Calculated properties

r2SCAN + Landauer transport predicts that substitutional Ti on Al sites at the Σ5 (310)[001] STGB in L1₂ Al₃Sc (1.89 solute atoms/nm²) (remark: this method missed its lab check on pure metals' clean boundaries; what a magnetic solute adds depends strongly on the functional; the functionals differ on the solute's moment; may not be converged) has a RA_↑ of 3.79 fΩ m² and a spin-down areal resistance of 3.69 fΩ m².
r2SCAN+rVV10 gives HfCp2Cl2 adsorbed on β-Si3N4(0001) with 6.0 F and 6.0 NH per nm² (undissociated, 0.67 molecules/nm²) a minimum H-bond length, surface N-H···Cl (H···acceptor distance) of 2.57 Å, a largest adsorption-induced change in Hf-Cl bond length of 0.028 Å and a largest adsorption-induced change in Hf-C bond length of -0.018 Å.
LAK ΔSCF on r2SCAN geometries predicts that an In atom (neighbours O at 2.06, 2.11, 2.14, 2.20, 2.28 and 2.62 Å; nearest metal Ga at 3.01 Å) in amorphous In-Ga-Zn oxide (In:Ga:Zn = 1:4:1) (defect-free, quenched sample 2) (remark: not checked against measurements; a learned potential made the glass) has an In 3d XPS binding energy shift vs. the mean over In atoms in the defect-free film of -0.46 eV.
r2SCAN with semicore states gives a Zn atom (bonded to 4 O at 1.94 to 2.14 Å) in amorphous ternary oxide containing gallium and zinc in a mole ratio of 1 to 2 (quenched, defect-free, sample ID 2) (remark: such values missed their lab check; a learned potential made the glass) a QCC C_Q for Zn-67 of 26.5 MHz.
r2SCAN-D4//ωB97X-D3(BJ) gives the dissociation of CF₃CH₂CH₃ into CF₃CH₂CH₂ and H in the gas phase (parent molecule: 1,1,1-trifluoropropane) (remark: not checked against measurements) a D_0 of 4.13 eV.
PBE0-D3(BJ)//ωB97X-D3(BJ) gives the gas-phase dissociative ionization e⁻ + nPr → C2H4 + CH3⁺ + 2 e⁻ (parent molecule: propyl radical) (remark: not checked against measurements) a thermodynamic threshold energy at 0 K of 11.17 eV.
r2SCAN-D4//ωB97X-D3(BJ) predicts that the gas-phase oxidative addition of SiH₄ to Ru(CH₂CHCHCH₂)(CO)₂ to form RuH(CH₂CHCHCH₂)(SiH₃)(CO)₂ (remark: the same calculation in ωB97M-V missed its lab check on transition metals' reaction enthalpies; the bond is only partly broken in the product) has an enthalpy change of the reaction at 298 K of -106.1 kJ mol⁻¹.
DFT (PBEsol) predicts that a single Hf adatom on Ta(110) (remark: the same calculation in r2SCAN+rVV10 missed its lab check on barriers) has a minimum activation energy for surface diffusion by hopping of 0.369 eV.
r2SCAN meta-GGA gives Y2Rh3Sn5 (Cmc21) (r2SCAN structure, axes a < c < b) an areal ballistic conductance for transport normal to the (001) plane of 0.220 ×10¹⁵ S/m², an areal ballistic conductance for transport normal to the (100) plane of 0.522 ×10¹⁵ S/m², an areal ballistic conductance for transport normal to the (010) plane of 0.131 ×10¹⁵ S/m², an areal ballistic conductance for transport normal to the (110) plane of 0.515 ×10¹⁵ S/m², an areal ballistic conductance for transport normal to the (101) plane of 0.472 ×10¹⁵ S/m² and an areal ballistic conductance for transport normal to the (011) plane of 0.217 ×10¹⁵ S/m².
r2SCAN+rVV10 predicts that a surface Mo atom (bonded to O and 10 Mo, and to F of the adsorbate; 1.1 Å below the adsorbate-free surface's top heavy atom) beside intact adsorbed HF on O(2×1)/Mo(110) with threefold-hollow adsorption at θ_O = 0.5 (at a coverage of 0.89/nm²) (remark: at best metastable, as a reacted form is lower) has an interatomic distance between bonded Mo and O atoms of 2.15 Å, a shortest Mo-Mo bond distance of 2.58 Å, a longest Mo–Mo bond length of 3.21 Å and a d(Mo–F_ads) of 2.39 Å.
binary-encounter-Bethe (BEB) theory on Hartree-Fock orbitals with an ωB97M-V threshold gives gaseous Ir(SiH3)(CO)4 (name: tetracarbonyl(silyl)iridium) (remark: not checked against measurements; Hartree-Fock's electronic state may differ from DFT's) a 10 eV total electron ionisation (EI) cross-section of 0.254 Å², a 12 eV total electron ionisation (EI) cross-section of 0.899 Å², a 15 eV total electron ionisation (EI) cross-section of 2.47 Å², a 20 eV total electron ionisation (EI) cross-section of 5.46 Å², a 30 eV total electron ionisation (EI) cross-section of 11.5 Å² and a 50 eV total electron ionisation (EI) cross-section of 17.1 Å².
harmonic transition-state theory on optB88-vdW//rev-vdW-DF2 gives CH₃CH(CH₂)CH₃ transfer from Al(CH₃CH(CH₂)CH₃)3Cl* to the Al/Rh-terminated RhAl(110) surface to give Al(CH₃CH(CH₂)CH₃)2Cl* and CH₃CH(CH₂)CH₃* (remark: the same calculation in rev-vdW-DF2 missed its lab check on barriers; an adsorbate has partly split) a lg(k_rev/s⁻¹) at 300 °C, site-normalised, unit coverages of 1.6.